| Crystal | Symmetry | System | Method | Remark | Result |
|---|---|---|---|---|---|
| ordered CdS0.2Se0.2Te0.6 | R3m | uniaxial [0001] strain of +1.6% | HSE06 | - | average volume per atom 32.2 Å³/atom |
| MgCu2SiSe3Te | Cm | - | N12 | without LO-TO splitting | highest optical phonon frequency at Γ 402 1/cm |
| Mo3Pd | Pm-3n | - | r²SCAN | - | average volume per atom 15.4 Å³/atom |
| Pt-Au compound Pt2Au | I4/mmm | - | EAM (force field) | without LO-TO splitting | highest optical phonon frequency at Γ 122 1/cm |
| ordered Cd0.125Zn0.875O | P3m1 | - | WC | - | average volume per atom 12.3 Å³/atom |
| Na2MgI4 (sodium magnesium iodide) | I4/mmm | - | GGA-PBEsol | - | electron band mass 0.49 m0 |
| K2InH5 (potassium indium hydride) | P4/mmm | - | HSE06 | - | electron band mass 0.41 m0 |
| ZnFeSb (zinc iron antimonide) | P4/nmm | - | LDA | - | electronic DOS in a window of about ±0.2 eV centered on the Fermi energy 0.706 states/eV per atom |
| Cu2MnSnTeSe3 | Cm | - | HSE06 | - | highest spin moment of any atom 4.548 μB |
| MoSi (molybdenum silicide) | P213 | - | PET-MAD-S 1.6 (machine-learned potential) | - | enthalpy of formation -0.37 eV per atom |
| CuBiOTe | P4/nmm | uniaxial [100] strain of +1.5% | PET-MAD-S 1.6 (machine-learned potential) | without LO-TO splitting | highest optical phonon frequency at Γ 378 1/cm |
| Sr-Zr-Rh compound SrZrRh2 | P4/mmm | - | GGA-PBEsol | - | calculated energy gap 0.00 eV |